| formula | symmetry | functional | result |
|---|---|---|---|
| In2AgBa2 | C2/m | r2SCAN | 5p-projected electron count per Ba site in the occupied bands 6.0; DOS-weighted average of E − EF over occupied Ba 5p states -14.02 eV; 4d-projected electron count per Ag site in the occupied bands 9.8; DOS-weighted average of E − EF over occupied Ag 4d states -4.67 eV; 5s-projected electron count per In site in the occupied bands 1.5; DOS-weighted average of E − EF over occupied In 5s states -5.18 eV |
| Zn9Pt2Ba | I4_1/amd | r2SCAN | 5p-projected electron count per Ba site in the occupied bands 6.0; DOS-weighted average of E − EF over occupied Ba 5p states -13.47 eV; 5d-projected electron count per Pt site in the occupied bands 9.4; DOS-weighted average of E − EF over occupied Pt 5d states -3.49 eV; 3d-projected electron count per Zn site in the occupied bands 10; DOS-weighted average of E − EF over occupied Zn 3d states -7.47 eV |